First-principles data

Q: What does DFT (LDA) give for the (0001) surface of Zn6InGa8 (R-3) (9.4 Å film)?
A: The work function is 4.19 eV.

Q: What does hybrid DFT (HSE06) give for the (110) surface of RuH (Fm-3m) (11.2 Å film)?
A: The density of states within about 0.2 eV of the Fermi level is 0.495 states/eV per atom.